When the gas-phase protolysis RuOF4 + HI → RuOF3I + HF is calculated with ωB97M-V//ωB97X-D3(BJ) (remark: this method missed its lab check on transition metals' reaction enthalpies), the enthalpy of reaction at 298 K is -71.9 kJ mol⁻¹, the reaction free energy ΔG at 100 °C and 1 bar is -75.2 kJ mol⁻¹, the reaction free energy ΔG at 200 °C and 1 bar is -76.0 kJ mol⁻¹, the reaction free energy ΔG at 300 °C and 1 bar is -76.9 kJ mol⁻¹ and the reaction free energy ΔG at 400 °C and 1 bar is -77.9 kJ mol⁻¹. We ran PBEsol ΔSCF on r²SCAN+rVV10 geometries on a C atom (in C2H6AlO; bonded to 3 H and Al) of the adsorbed product of the step O-AlMe2* + N2O → O-AlMe(OMe)* + N2 (earlier: AlMe3 monomer binds at O-H and loses Me as CH4) on (101) surface of α-cristobalite SiO2 with a single-silanol density of 4.9 nm⁻² (coverage 0.61 per nm²) (remark: not checked against measurements; the product may have lower forms) and found that its C 1s XPS chemical shift vs. gas-phase Al(CH3)3 (its C bonded to 3 H and Al) is -0.36 eV. When HBr adsorbed on bare tetragonal SrTiO3(001), TiO2-ended (coverage 0.83 per nm², intact) is calculated with r²SCAN+rVV10 (remark: the real surface's reconstruction is left out; at best metastable, as a reacted form is lower in r2SCAN+rVV10), the surface deformation energy is 0.03 eV, the distortion energy of the adsorbate, E_dist,ads is 0.00 eV, the interaction energy of adsorbate and substrate frozen in their adsorbed geometries is -0.41 eV, the nonlocal dispersion contribution to the adsorption energy is -0.14 eV, the adsorption-induced change in zero-point energy is 0.03 eV and the maximum harmonic frequency of the adsorbate is 2595 cm-1. When the reaction PtF6* → PtF5* + F* on Si-terminated PtSi(011) (axes b < a < c) precovered with 5.1 F per nm² (1.58 nm² cell) is calculated with RPBE//rev-vdW-DF2 (remark: the surface itself rearranges; an adsorbed state may be short-lived; the barrier may be too high, as the path starts above the reactants' lowest state; the layer rearranges into a higher form than its reference, and a lower one may exist; a lower path, on which other bonds change too, may exist; further bonds break past the saddle), the activation energy (Ea) relative to the adsorbed reactant state is 0.35 eV. We ran r²SCAN with a full core hole on an O atom (neighbours Ga at 1.82 Å (which has 4 O), Ga at 1.87 Å (4 O), In at 2.14 Å (5 O)) in amorphous oxide of In and Ga in the atomic ratio 1:2 (defect-free, quenched sample 7, 1 eV broadening, energy scale calibrated to ZnO's measured peak) (remark: such values missed their lab check; a learned potential made the glass) and found that its E_onset (O K-edge, σ = 0.25 Mb) is 532.61 eV, its centroid energy of the O K-edge absorption spectrum between 528 and 548 eV is 538.68 eV, its E_peak (O K-edge XAS, peak 1 of 4) is 534.2 eV, its hν at the 2nd of 4 O K-edge absorption maxima is 536.8 eV, its position of the 3rd of 4 oxygen K-edge X-ray absorption peaks is 538.2 eV and its position of the 4th of 4 absorption peaks at the O K edge is 540.2 eV. We ran harmonic transition-state theory on RPBE//rev-vdW-DF2 on *BH2N(C(CH3)(NCH3))(CH3) → *Me-amd + *BH2 over Ru(0001) (Me-amd: N,N'-dimethylacetamidinate) and found that its log10 of the reaction probability per incident gas molecule at 300 °C is -0.6. We ran DD-r²SCAN on the S–vacancy complex (S_O–V_Ga) in beta-gallia [C2/m] (on the Ga site with 4 O neighbours at a mean 1.84 Å and the O site with 3 Ga neighbours at a mean 1.87 Å, net spin 1 μB at charge 0 and 0 μB at charge -1) (remark: the same atoms are lower as another defect) and found that its total mass-weighted distortion ΔQ (0/-1) is 3.54 amu^½ Å and its largest shift in atomic position between the relaxed 0 and -1 charge states is 0.31 angstrom. When an O atom (bonded to 1 In and 3 Ga; 3.46 Å from the defect) at an O vacancy (charge +2; the missing O was bonded to 1 In and 2 Ga; nearest metals Ga at 2.6 Å, In at 2.6 Å, Ga at 2.8 Å, Ga at 3.0 Å and Ga at 3.2 Å) in amorphous oxide with a metal composition of In:Ga:Zn = 1:4:1 is calculated with r2SCAN (remark: such values missed their lab check; a learned potential made the glass; the sign means little, as η is near 1), the electric quadrupole coupling constant C_Q of the O-17 nucleus is -3.40 MHz and the quadrupole asymmetry parameter η is 0.99. We ran r²SCAN with half a core hole on the mean spectrum of 8 random O atoms in amorphous oxide with a metal composition of In:Ga:Zn = 2:1:3 (defect-free, quenched sample 6, 1 eV broadening, energy scale calibrated to ZnO's measured peak) (remark: such values missed their lab check; a learned potential made the glass) and found that its E_onset (O K-edge, σ = 0.25 Mb) is 531.63 eV, its centroid energy of the O K-edge absorption spectrum between 528 and 548 eV is 538.61 eV, its E_peak (O K-edge XAS, peak 1 of 2) is 535.9 eV and its hν at the 2nd of 2 O K-edge absorption maxima is 538.3 eV. We ran HSE06 on r²SCAN geometries on an O atom (bonded to 4 In; 3.24 Å from the defect) at interstitial H (charge -1; as H on metal; nearest metals Zn at 1.7 Å, In at 1.9 Å, Zn at 2.8 Å, Zn at 3.0 Å and Zn at 3.4 Å) in amorphous oxide of In and Zn in the atomic ratio 2:1 (remark: such values missed their lab check; a learned potential made the glass; usually not the lowest form at this charge; includes a lasting rearrangement of the glass) and found that its electric quadrupole coupling constant C_Q of the O-17 nucleus is 2.14 MHz. We ran DD-RSH-CAM on Al at the Cd position (Al_Cd) in CdMg3Te4 [P-43m] (an ordered alloy) and found that its minimum Al–Te interatomic distance in charge state +1 is 2.63 angstrom and its Al dopant offset from the lattice site at q = +1 is 0.01 angstrom. We ran HSE06 on interstitial Ti (Ti_i) in ZB gallium(III) arsenide (charge +2, spin 1, about C3v symmetry, nucleus: Ga with 4 As at 2.44 to 2.49 Å, 4.7 Å from the atom with the most spin, mean of 6 alike) (remark: the isotropic part lacks core polarization) and found that its Fermi contact term for ⁶⁹Ga is 8.42 MHz and its axial hyperfine coupling constant b of ⁶⁹Ga (with A∥ = a + 2b) is 0.59 MHz. When an S atom (bonded to 2 C, and to 2 Cu of the surface) of intact adsorbed Et2S on bare (111)-oriented copper surface (coverage 1.14 per nm²) is calculated with PBEsol ΔSCF on r²SCAN+rVV10 geometries (remark: its lab check passed, but had no case like this), the EB(S 2p3/2) (EF = 0, calibrated to one experimental line) is 163.68 eV. When gaseous Cr(CO)4(SMe2) (name: tetracarbonyl(dimethyl sulfide)chromium) is calculated with ωB97X-D3(BJ), the θ_max(C–Cr–S) is 166 degrees. When the Be–Mg complex (Be_C–Mg_C) in C (carbon) [Fd-3m] (in its lowest form at each charge) is calculated with DD-r²SCAN, the defect relaxation volume for q = 0 is 10.4 Å^3, the dE_f/dε for biaxial strain in the (001) plane, tension positive, q = 0 is -544 meV/%, the dE_f/dε for uniaxial stress ∥ [110] (ε > 0 in tension, q = 0, min. over orientations) is -306 meV/% and the rate of change of the formation energy with uniaxial-stress tensile strain along [110], q = 0, highest value over orientations is -232 meV/%. When Pd at the Zn position (Pd_Zn) in wurtzite zinc(II) oxide (charge +2, spin 1, about C3v symmetry, nucleus: Zn with 4 O at 1.94 to 2.01 Å, 3.37 Å from the atom with the most spin, mean of 6 alike) is calculated with HSE06 (remark: the isotropic part lacks core polarization), the isotropic hyperfine coupling constant of ⁶⁷Zn is -3.51 MHz and the axial hyperfine parameter b(⁶⁷Zn) (where A∥ = a + 2b) is 0.71 MHz.